crystal & symmetry & system & functional & remark & result \\
\hline
(110)-oriented ordered Rb0.5Na0.5Cl0.5I0.5 surface & P4mm, tetragonal & 12.9 Å thick & DFT-PBE & - & computed band gap 3.86 eV \\
spinel cadmium indate & Fd-3m, cubic & neutral hydrogen in an interstitial position, 28-atom supercell, referenced to the pure elements & DFT (LDA) & doubtful: it includes the strain energy of another functional's geometry & formation energy 0.13 eV \\
Si2CGe & P3m1, trigonal & neutral silicon on the carbon site (site 1 of 3), 36-atom host supercell & DFT-PBE & - & average DOS within approximately ±0.4 eV of the Fermi level 0.174 states/eV per atom \\
ordered Mg0.5Zn0.5HfO3 & R3, rhombohedral & - & DFT (r2SCAN) & - & hole eff. mass (directional harmonic avg.) 1.635 mₑ; ZnHfO3–MgHfO3 mixing energy (R3c endmembers as reference) 0.310 meV atom⁻¹ \\
ordered Mo0.5W0.5SSe & P3m1, trigonal & arsenic-for-selenium substitution (next to 3 Mo), site fraction 1/8 & PBE+D3(BJ) & - & length of lattice vector a 3.224 Å; c-axis lattice parameter 12.27 Å; mean distance between the dopant and its 3 nearest neighbours 2.552 Å; ΔV/V (per-atom volumes) -0.817 % \\
ordered PbS0.5Se0.5 & R-3m, rhombohedral & phosphorus-for-sulfur substitution, biaxially strained by +1.5% in the (0001) plane ({111} in cubic notation), 25% replaced by phosphorus & DFT-PBEsol & - & computed energy gap between occupied and unoccupied states 0.000 eV \\
SiGeO4 & P63mc & - & DFT-PBEsol & doubtful: the cell and its end members may not have kept one structure & SiO2–GeO2 mixing energy (P63/mmc endmembers as reference) 4.627 meV atom⁻¹ \\
TaMoS4 & P-6m2, hexagonal & phosphorus-for-sulfur substitution (next to 3 Mo), site fraction 1/36 & PBE+D3(BJ) & - & average DOS within approximately ±0.4 eV of the Fermi level 0.379 states/eV per atom \\
(110)-oriented VCoSi surface & F-43m, cubic & 9.6 Å thick & DFT-PBEsol & doubtful: it includes the strain energy of another functional's geometry & surface energy 2.95 J m⁻² \\
zinc-blende Si0.5Ge0.5 & - & arsenic-for-germanium substitution, 6.25% As doping & DFT-PBE & - & length of lattice vector a 5.615 Å; mean distance between the dopant and its 4 nearest neighbours 2.465 Å; ΔV/V (per-atom volumes) 0.115 % \\
(10-10)-oriented wurtzite gallium nitride surface & - & 11.0 Å thick & PET-OMAD-S (machine-learned potential) & - & surface energy 1.71 J m⁻² \\
magnesium iodide & - & zinc-for-magnesium substitution in a sheet, site fraction 1/12 & DFT (r2SCAN) & - & electron affinity 3.48 eV \\
ordered In0.5Ga0.5S0.5Se0.5 & R3m, rhombohedral & - & PBEsol+D3(BJ) & - & wavenumber of the lowest-lying optical phonon at the Brillouin zone centre (negative if imaginary) 51.89 1/cm \\
zirconium nitride & P63/mmc, hexagonal & neutral hydrogen in an interstitial position, (0001) biaxial strain ε = +0.8%, 36-atom cell, Zr-rich limit & LAK & doubtful: it includes the strain energy of another functional's geometry & formation energy 0.63 eV \\
(001)-oriented Pt2Mo-type VNi2 surface & - & 11.3 Å thick & r2SCAN+rVV10 & - & work function Φ 5.01 eV \\
ordered Zn0.5Cd0.5In2O4 & F-43m, cubic & neutral interstitial zinc, 28-atom supercell, referenced to the pure elements & MACE-MPA-0 (machine-learned potential) & - & formation energy 2.26 eV \\